Simulation summary

Within transition-state theory on HSE06-D3(BJ)//r²SCAN+rVV10, the reaction Mo(MeCp)(CO)2(NO) → Mo(MeCp)(CO)(NO)* + CO (Mo(MeCp)(CO)2(NO) = dicarbonyl(methylcyclopentadienyl)(nitrosyl)molybdenum) at a full inhibitor layer of acetylacetone (enol) (bound by Hacac + NH2* → C5H7O2* + NH3; 3.4 per nm²) on a-Si$_3$N$_4$ with 4.3 NH$_2$/nm² and 4.3 NH/nm² (cell footprint 1.16 nm², gas pressure set to 10 Pa) (remark: not checked against measurements; from a constrained structure, not a true saddle; its edge-sharing tetrahedra may be unusually reactive; one patch of a glass that a learned potential made; the final products' energy is unknown; the slab has a lower form; with estimated vibrations) is found to have a log10 of the net rate per site in s⁻¹, ignoring competing reactions (150 °C) of -52.5, a log10 of the net rate per site in s⁻¹, ignoring competing reactions (250 °C) of -42.8 and a log10 of the net rate per site in s⁻¹, ignoring competing reactions (350 °C) of -36.2.
Within transition-state theory on r²SCAN+rVV10, the reaction HfCl4 → HfCl3* + Cl* at a full inhibitor layer of benzenethiol (bound by PhSH → C6H5* + S* + ½ H2; 1.9 per nm²), less one molecule per cell, on pristine Ru(0001) (cell footprint 1.57 nm², gas pressure set to 10 Pa) (remark: not checked against measurements; the product can fall back, so it assumes a further step that takes 1 s; with estimated vibrations) is found to have a log10 of the net rate per site in s⁻¹, ignoring competing reactions (150 °C) of 2.2, a log10 of the net rate per site in s⁻¹, ignoring competing reactions (250 °C) of 1.9 and a log10 of the net rate per site in s⁻¹, ignoring competing reactions (350 °C) of 1.7.
Within transition-state theory on HSE06-D3(BJ)//r²SCAN+rVV10, the reaction O-H* + PH3 → O-PH2* + H2 on dehydrated surface of amorphous SiO$_2$ bearing strained, exposed Si centers and 1.4 free OH groups per square nanometer (cell footprint 1.45 nm², gas pressure set to 10 Pa) (remark: r2SCAN+rVV10 missed its lab check on sticking probabilities; one patch of a glass that a learned potential made; other bonds change too; the slab has a lower form; with estimated vibrations) is found to have a log10 of the net rate per site in s⁻¹, ignoring competing reactions (150 °C) of -31.4, a log10 of the net rate per site in s⁻¹, ignoring competing reactions (250 °C) of -25.3, a log10 of the net rate per site in s⁻¹, ignoring competing reactions (350 °C) of -21.2 and a log10 of the net rate per site in s⁻¹, ignoring competing reactions (450 °C) of -18.3.
The reaction Si(nBu)(OH)3 → Si(nBu)(OH)2* + OH* (Si(nBu)(OH)3 = butyltrihydroxysilane) on amorphous HfO$_2$ with 6.7 OH/nm² (cell footprint 1.19 nm², gas pressure set to 10 Pa) was studied in transition-state theory on ωB97M-V//r²SCAN+rVV10 (remark: r2SCAN+rVV10 missed its lab check on sticking probabilities; one patch of a glass that a learned potential made; other bonds change too; the product can fall back, so it assumes a further step that takes 1 s; with estimated vibrations), where its log10 of the net rate per site in s⁻¹, ignoring competing reactions (150 °C) equals -8.7, its log10 of the net rate per site in s⁻¹, ignoring competing reactions (250 °C) equals -7.1, its log10 of the net rate per site in s⁻¹, ignoring competing reactions (350 °C) equals -7.0 and its log10 of the net rate per site in s⁻¹, ignoring competing reactions (450 °C) equals -8.3.
Within transition-state theory on r²SCAN+rVV10, the reaction O-H* + Hf(NMe2)4 → O-Hf(NMe2)3* + HNMe2 (Hf(NMe2)4 = tetrakis(dimethylamido)hafnium) at a full inhibitor layer of acetic acid (bound by AcOH + OH* → C2H3O2* + H2O; 5.4 per nm²) on amorphous Al$_2$O$_3$ with 7.2 OH/nm² (cell footprint 1.11 nm², gas pressure set to 10 Pa) (remark: not checked against measurements; a surface atom is drawn up, over an unknown barrier; one patch of a glass that a learned potential made; the reference layer relaxed to a lower form; the slab has a lower form; with estimated vibrations) is found to have a log10 of the net rate per site in s⁻¹, ignoring competing reactions (150 °C) of -19.2, a log10 of the net rate per site in s⁻¹, ignoring competing reactions (250 °C) of -16.5 and a log10 of the net rate per site in s⁻¹, ignoring competing reactions (350 °C) of -14.7.
Within transition-state theory on r²SCAN+rVV10, the reaction Mo(cht)(CO)3 → C10H7MoO3* + H* (by C-H scission; Mo(cht)(CO)3 = tricarbonyl(cycloheptatriene)molybdenum) at a full inhibitor layer of 3-hexyne (bound by hexyne → C6H9* + ½ H2; 3.4 per nm²) on pristine W(110) (cell footprint 1.48 nm², gas pressure set to 10 Pa) (remark: not checked against measurements; assumes that the H is carried off; from a constrained structure, not a true saddle; the top may be a constrained point on the way into the layer; with estimated vibrations) is found to have a log10 of the net rate per site in s⁻¹, ignoring competing reactions (150 °C) of -36.5, a log10 of the net rate per site in s⁻¹, ignoring competing reactions (250 °C) of -30.4 and a log10 of the net rate per site in s⁻¹, ignoring competing reactions (350 °C) of -26.2.